First-principles data

When FeCo5Au2N2 (I4/mmm) is calculated with DFT-PBEsol, the ΔE_mix vs. Pm-3m Co3AuN and Pm-3m Fe3AuN is -9.164 meV atom⁻¹.